DFT results

Task: estimate the ωB97X-D3(BJ) result for gaseous VCl3(NCO) (name: trichloro(isocyanato)vanadium).
Answer: V-Cl distance (center to ligand) 2.127 Å, V-N distance 1.813 Å, smallest Cl-V-Cl angle 109 degrees, largest Cl-V-Cl angle 110 degrees, smallest Cl-V-N angle 107 degrees and largest Cl-V-N angle 114 degrees